First-principles data

- AgCuZrTe3 (C2/m): r²SCAN+rVV10 energy cost of the most favourable interchange of two atoms of different species 0.31 eV
- Co16Ru47Cu (Cm): r²SCAN total magnetic moment per atom 0.00 Bohr magnetons per atom
- ZrMoP (P-62m), (10-10)-oriented surface: r²SCAN work function φ 3.70 eV
- FeCoGe4 (I422): r²SCAN total magnetic moment per atom 0.43 Bohr magnetons per atom